Mo4Zr9O3 (P6_3/mmc, #194) by r²SCAN => resistivity × MFP, worst axis 40.5 ×10⁻¹⁶ Ω m²